Compound  Case  Functional  Remark  Energetically favored charge state across the whole 4H-SiC bandgap [e]
O vacancy near the interface of nitrided SiO2 on 4H-SiC(11-20)  4.6 Å into the amorphous SiO2 from interface 1, at a site bonded to 2 Si  TASK  one site in one model; shallow levels aren't counted  0.00